First-principles data

Zr–Ti–Si glass (56 at.% Zr, 33 at.% Ti and 11 at.% Si); r2SCAN (remark: a learned potential made the glass); mass density: 5.752 g/cc; average coordination number Z: 12.0; average bond distance: 3.053 Å; formation energy per atom: -0.0928 eV atom⁻¹
Si-B-Zr-O-N glass (cation ratio Si:B:Zr = 59:24:17, N/(N+O) = 0.44); r2SCAN+rVV10 (remark: a learned potential made the glass); mass density: 3.139 g/cc; Young's modulus: 127 GPa; mean number of nearest neighbours around a cation: 4.06; average bond distance: 1.751 Å; formation energy per atom: -2.09 eV atom⁻¹
Ge–Si–Sb–Se glass (10 at.% Ge, 7 at.% Si, 10 at.% Sb and 73 at.% Se); a learned potential; mass density: 4.136 g/cc; number density: 31.51 atoms/nm³
amorphous As40Ge22Se38; r2SCAN (remark: a learned potential made the glass); zero-frequency dielectric constant: 12.3